Formula	Space group	Case	Method	Remark	Result
WSb2O6	P-1	interstitial Sb, in the growth that favours it most	r2SCAN with HSE06 band edges	further charges may be stable	defect formation energy at the valence band maximum (q = +5) -5.37 eV; defect formation energy at the valence band maximum (q = +4) -4.45 eV; defect formation energy at the valence band maximum (q = +3) -3.70 eV
Na2Te2O5	C2/c	N on O's site, site 8f at 0.15 0.5 0.25, in the growth that favours it most	r2SCAN with HSE06 band edges	further charges may be stable	defect formation energy E^f for a mid-gap Fermi level 2.89 eV
BaO9Ti4	Pmmn	vacancy on the Ba sublattice	r2SCAN with HSE06 band edges	-	number of unpaired electrons (q = +4) 0.00; number of unpaired electrons (q = +3) 1; number of unpaired electrons (q = +2) 2; number of unpaired electrons (q = +1) 1; number of unpaired electrons (q = 0) 0.00; number of unpaired electrons (q = -2) 0.00
Bi2O2Se3Sr2	C2/m	Pb-on-Bi substitution, defect formation energy minimized over growth conditions	r2SCAN with HSE06 band edges	-	defect formation energy E^f for a mid-gap Fermi level -0.20 eV
(010) MgO15V6 surface	Cm	outermost layer MgO15V6, subsurface MgO15V6	r2SCAN	-	mean tensile surface stress (τ11 + τ22)/2 1.3 N/m
w-AlN	-	complex formed by a Li-on-Al substitution and a S-on-N substitution	r2SCAN	-	ΔE relative to the closest pair (lowest found, q = -1, d = 3.08 Å) 0.81 eV; ΔE relative to the closest pair (lowest found, q = -1, d = 3.64 Å) 1.03 eV; ΔE relative to the closest pair (lowest found, q = -1, d = 4.37 Å) 1.04 eV
beta-Ga2O3	-	complex formed by a N-on-O substitution and the Li interstitial	PBE0	-	(+2/+1) charge transition level above the VBM 1.79 eV; (+1/0) charge transition level above the VBM 2.33 eV
orthorhombic CaHfO3	Pnma	(010) surface, ending in O over Hf and, on the other side, ending in CaO over O	r2SCAN	-	average surface energy 1.38 J m⁻²; filled surface-state position with respect to the VB maximum 0.72 eV; unoccupied surface-state depth (Ec − Ess) 0.88 eV; average isotropic surface stress (positive = tensile) 0.4 N/m
M'-O4TaY	P2/c	vacancy on the O sublattice, on the 4g position, fractional coordinates 0.27, 0.44, 0.99	r2SCAN with HSE06 band edges	-	(+2/+1) charge transition level above the VBM 3.68 eV; (+2/+1) charge transition level below the CBM 1.99 eV; (+1/0) charge transition level above the VBM 3.76 eV; (+1/0) charge transition level below the CBM 1.92 eV; (0/-1) charge transition level above the VBM 4.94 eV; (0/-1) charge transition level below the CBM 0.74 eV
CaGe2O5	P-1	N-on-O substitution, Wyckoff 2i, at 0.38 0.23 0.07 in direct coordinates	r2SCAN with HSE06 band edges	-	number of unpaired electrons (q = +3) 0.00; number of unpaired electrons (q = +2) 1; number of unpaired electrons (q = +1) 0.00; number of unpaired electrons (q = 0) 1; number of unpaired electrons (q = -1) 0.00
half-Heusler CoSnTa	F-43m	vacancy on the Ta sublattice	r2SCAN with HSE06 band edges	-	(-1/-2) charge transition level above the VBM 0.86 eV; (-1/-2) charge transition level below the CBM 0.66 eV; (-2/-3) charge transition level above the VBM 1.29 eV; (-2/-3) charge transition level below the CBM 0.24 eV
HfO2	Pca2_1	complex formed by an Al-on-Hf substitution and a Mg-on-Hf substitution	HSE06	the host may rearrange around Al_Hf–Mg_Hf(0); shallow levels aren't counted	maximum stable charge 0 e
YAB (Al3B4O12Y)	-	vacancy on the O sublattice, frac. coords [0.03, 0.82, 0.19], Wyckoff symbol 18f	DD-RSH-CAM	-	(+2/0) charge transition level above the VBM 5.75 eV; (+2/0) charge transition level below the CBM 3.89 eV
scheelite LuNbO4	I41/a	interstitial Lu	r2SCAN with HSE06 band edges	-	number of unpaired electrons (q = +3) 0.00; number of unpaired electrons (q = +2) 1; number of unpaired electrons (q = +1) 2; number of unpaired electrons (q = 0) 1; number of unpaired electrons (q = -1) 0.00
(311) ErPtSb surface	F-43m	outermost layer Pt, subsurface Sb, from the bulk band edges	r2SCAN	4f levels left out	electron affinity (EA) 4.12 eV
(110) O3SZn4 surface	I-42m	outermost layer Zn, subsurface 2 O, from the bulk band edges	HSE06	-	electron affinity (EA) 3.99 eV
(110) inverse trirutile Cr2O6W surface	P4_2/mnm	outermost layer 3 O, subsurface Cr4W2O6	r2SCAN+U	-	filled surface-state position with respect to the VB maximum 1.13 eV; unoccupied surface-state depth (Ec − Ess) 0.17 eV; mean tensile surface stress (τ11 + τ22)/2 0.6 N/m
ordered Cd0.5Zn0.5Te	P-4m2	vacancy on the Cd sublattice	r2SCAN+rVV10 with HSE06 band edges	-	number of unpaired electrons (q = 0) 0.00; number of unpaired electrons (q = -1) 1; number of unpaired electrons (q = -2) 0.00
O6SbScTi	P-31c	vacancy on the O sublattice	r2SCAN with HSE06 band edges	further charges may be stable	ZPL energy for hole capture by the 0 charge state 2.22 eV; reorganization energy for hole capture by the q = 0 defect 1.16 eV; average phonon energy for hole capture in charge state 0 52 meV; lower-bound estimate of the Huang–Rhys parameter S for hole trapping in charge state 0 22.4; crossing-point barrier for nonradiative multiphonon hole capture by the center in charge state 0 0.24 eV; free-to-bound emission peak (radiative hole capture, initial q = 0) 1.06 eV
(010) BLaN2 surface	P-1	outermost layer N, subsurface N and La2B2N, from the bulk band edges	HSE06	-	IP 5.09 eV
(100) tetragonal MgMoO6Sr2 surface	-	outermost layer O, subsurface O	r2SCAN	-	filled surface-state position with respect to the VB maximum 0.54 eV; mean tensile surface stress (τ11 + τ22)/2 0.4 N/m
Au2(Se2O5)(SeO3)2	C2/c	interstitial O	r2SCAN with HSE06 band edges	-	number of unpaired electrons (q = +1) 1; number of unpaired electrons (q = 0) 0.00; number of unpaired electrons (q = -2) 0.00
F11NiPt2	Ibam	-	r2SCAN+U+rVV10	-	E_exfol 11.3 meV/Å²; exfoliation energy per atom 33 meV per atom; exfoliation energy without layer relaxation 47.4 meV/Å²; work function of the layer 8.83 eV
As2CaGa2	R-3m	Ge-on-As substitution	HSE06	-	(0/-1) charge transition level above the VBM 0.00 eV; (0/-1) charge transition level below the CBM 0.40 eV